{"compound": "PtSnSe₄", "space_group": "C2/m", "system": "2D form, layer count 2", "method": "r2SCAN+rVV10", "hole effective mass (harmonic mean over directions) [m_0]": 0.390}
{"compound": "Cr₂MnO₈", "space_group": "P3̄", "system": "2D form, 1L", "method": "rVV10", "remark": "doubtful", "hole effective mass (harmonic mean over directions) [m_0]": 5.446}
{"compound": "RbHgTlCl6", "space_group": "P312", "method": "DFT-PBEsol", "remark": "doubtful", "hole effective mass (harmonic mean over directions) [m_0]": 3.966}
{"compound": "Ir4As4TeSe3", "space_group": "R3", "method": "DFT-PBEsol", "hole effective mass (harmonic mean over directions) [m_0]": 0.422, "isotropic shear modulus μ (Hill approximation) [GPa]": 101.9, "Young's modulus E in the Hill approximation [GPa]": 254.6, "maximum zone-centre vibrational frequency of the computational cell [cm^-1]": 274.7, "median photon energy hν for optical transitions [eV]": 3.570, "E_mix (ref. IrAsTe and IrAsSe, both P213) [meV/atom]": 20.52}
{"compound": "SiSe₂ (silicon diselenide)", "space_group": "P4̄m2", "system": "2D form, 1L", "method": "DFT (LDA)", "hole effective mass (harmonic mean over directions) [m_0]": 0.530}
{"compound": "Pb₆TeSe₃Br₄", "space_group": "P1", "method": "optPBE-vdW", "hole effective mass (harmonic mean over directions) [m_0]": 0.457}
{"compound": "Cd₂MgSSe₂", "space_group": "Imm2", "method": "hybrid DFT (HSE06)", "remark": "doubtful", "hole effective mass (harmonic mean over directions) [m_0]": 0.415}
{"compound": "ZnCaSiGeN₄", "space_group": "I4̄", "method": "WC", "remark": "doubtful", "hole effective mass (harmonic mean over directions) [m_0]": 3.959}
{"compound": "ordered Ba₀.₅Sr₀.₅NiO₃", "space_group": "P6̄m2", "method": "TM", "remark": "doubtful", "hole effective mass (harmonic mean over directions) [m_0]": 4.239}
{"compound": "ordered Cd₀.₈Hg₀.₂Se₀.₂Te₀.₈", "space_group": "Imm2", "method": "DFT (r2SCAN)", "hole effective mass (harmonic mean over directions) [m_0]": 0.195}
{"compound": "ordered Sn₀.₅Ge₀.₅S₀.₅Se₁.₅", "space_group": "P2₁/m", "method": "r2SCAN+D3(BJ)", "hole effective mass (harmonic mean over directions) [m_0]": 0.495}
{"compound": "ordered Al₀.₅Ga₁.₅GeO₅", "space_group": "Cm", "method": "DFT-PBEsol", "remark": "doubtful", "hole effective mass (harmonic mean over directions) [m_0]": 1.745}
{"compound": "Mo₂WSSe₅", "space_group": "Cm", "system": "2D form, layer count 2", "method": "DFT (LDA)", "hole effective mass (harmonic mean over directions) [m_0]": 1.540}
{"compound": "GaInSe₃", "space_group": "Cmc2₁", "method": "N12", "hole effective mass (harmonic mean over directions) [m_0]": 0.646}
{"compound": "Ag2CrGaF8", "space_group": "Cmmm", "method": "r2SCAN+rVV10", "remark": "doubtful", "hole effective mass (harmonic mean over directions) [m_0]": 3.587}
{"compound": "BiCaBS₄", "space_group": "C2/m", "method": "TASK", "remark": "doubtful", "hole effective mass (harmonic mean over directions) [m_0]": 0.655}